optB86b-vdW gives Nb$_{3}$Mn$_{5}$Co$_{3}$Zn (space group P3m1) (remark: doubtful: it includes the strain energy of another functional's geometry) a formation energy of -0.1 eV per atom.
GGA-PBEsol gives Nb$_{6}$FeSn$_{2}$ (space group P$\bar{6}$2m) a formation energy of -0.1 eV per atom.
r²SCAN predicts that SrZn2Sn2 (space group P21/m) has a formation energy of -0.4 eV per atom.
GGA-PBEsol predicts that W$_{2}$S (space group C2/m) has a formation energy of -0.1 eV per atom.